Calculated properties

Compound & Space group & Case & Theory & Remark & Result \\
\hline
amorphous indium gallium zinc oxide with an atomic ratio of In:Ga:Zn = 2:1:3 & - & O atom (bonded to 2 In and 2 Zn at 1.88 to 2.35 Å), defect-free, quenched sample 4 & r²SCAN with semicore states & such values missed their lab check; a learned potential made the glass & quadrupole coupling C_Q of ¹⁷O 2.38 MHz \\
monoclinic hafnium(IV) oxide & P2$_1$/c & barium dopant on a hafnium site neighboring a tantalum dopant on a hafnium site (Ba$_\text{Hf}$–Ta$_\text{Hf}$), charge -2, spin 1/2, about C1 symmetry, nucleus: Ba with 7 O at 2.36 to 2.59 Å, part of the defect, 3.35 Å from the atom with the most spin & PBEsol on HSE06 geometries & the sign means little, as η is near 1 & quadrupole coupling eQVzz/h of ¹³⁷Ba -82.4 MHz \\
Ni_i in amorphous TiSi$_2$O$_6$ & - & charge +2, mean over cells & r2SCAN & not checked against measurements; a learned potential made the glass & barrier to migrate 10 Å from its lowest site 1.59 eV \\
gold & Fm$\bar{3}$m & beryllium substitutional (Be$_\text{Au}$) & r2SCAN & - & Bader charge of Be 1.57 e; magnetic moment of Be 0 μB; relaxation volume -3.8 Å³; shortest Be-Au distance 2.41 Å \\
BP (F-43m) with Ge on 3.12% of the B sites (1.3×10²¹ cm⁻³) & - & periodic array of neutral dopants, at the undoped r2SCAN lattice, no spin-orbit coupling & LAK on r²SCAN geometries & not checked against measurements & number of free electrons per dopant 1 \\
single Ag atom adsorbed at a close-packed step of Pt(100) & - & - & r²SCAN+rVV10 & this method missed its lab check on barriers; the program warned about an electronic state & hopping barrier on the upper terrace 0.547 eV; hopping barrier along the step's foot 0.345 eV; barrier for descending the step by a hop, from its upper edge 0.662 eV; Ehrlich-Schwoebel barrier by a hop (descent saddle less terrace saddle) 0.149 eV \\
alpha-aluminum(III) oxide & R$\bar{3}$c & germanium dopant on an aluminum site neighboring an yttrium dopant on an aluminum site (Ge$_\text{Al}$–Y$_\text{Al}$), in its lowest form at each charge & r2SCAN & its two charges lie on unlike sites or axes; not checked against measurements & transition level above valence band (+1/-1) 4.85 eV; pressure coefficient of the transition level's height above the valence band (+1/-1) 32 meV/GPa; pressure coefficient of the transition level's depth below the conduction band (+1/-1) 18 meV/GPa \\
wurtzite AlN with B on 12.5% of the cation sites and Gd on 12.5% of the cation sites & - & stress-free, one quasi-random Al36B6Gd6N48 cell & HSE06 on r²SCAN+rVV10 geometries & this method missed its lab check; 4f levels left out & theoretical band gap (counting any defect levels) 3.79 eV \\
columbium & Im$\bar{3}$m & cadmium diffusion via vacancies, on Nb's site, paired with a vacancy of Nb & optB86b-vdW on r²SCAN geometries & the same calculation in r2SCAN missed its lab check on differences between solutes & activation energy of diffusion with equilibrium vacancies 3.25 eV; activation energy of diffusion at a fixed vacancy concentration 0.45 eV \\
amorphous In-Ga oxide (In:Ga = 2:1) & - & 11 non-hydroxyl O atoms (those within 4 Å of the defect) at interstitial H (charge -1; as a hydroxyl; nearest metals In at 2.6 Å, In at 2.8 Å, In at 2.8 Å, In at 2.8 Å and Ga at 2.8 Å) & r2SCAN & not checked against measurements; a learned potential made the glass; metals trap two of the electrons, and in HSE06 such forms are almost never as stable as charge +1; includes a lasting rearrangement of the glass; without the cell's charged background, about 0.2 eV higher per unit of positive charge & mean initial-state O 1s binding-energy shift (relative to the same atoms without the defect) -0.04 eV \\
amorphous Al$_2$O$_3$ film on amorphous In$_3$GaZn$_2$O$_8$ & - & In atom (bonded to 5 O at 2.00 to 2.36 Å; 2.2 Å from the defect's centre; 0.2 Å into the amorphous Al2O3 from the interface) at an O vacancy (charge +2; 1.1 Å into the amorphous In3GaZn2O8 from the interface) in a stack & HSE06 ΔSCF & atoms' shifts narrowly missed their lab check; one small model of the interface; includes a wider rearrangement of the stack; includes this model's interface dipole & core-level In 3d binding-energy shift (relative to the mean line inside the amorphous In3GaZn2O8 without the defect) 1.05 eV \\
single Co adatom on Ru(0001) with Bi in a quarter of its top layer & - & - & transition-state theory on RPBE with PBEsol's prefactor & not checked against measurements; the adatom is metastable, as it's lower once it enters or rearranges the surface; the clean slab's structure differs between functionals; the added element's arrangement is assumed & rate per path of hopping in the easiest direction (25 °C) 0.030 s⁻¹; rate per path of hopping in the easiest direction (100 °C) 22 s⁻¹; rate per path of hopping in the easiest direction (250 °C) 40000 s⁻¹; rate per path of hopping in the easiest direction (400 °C) 2.6e+06 s⁻¹ \\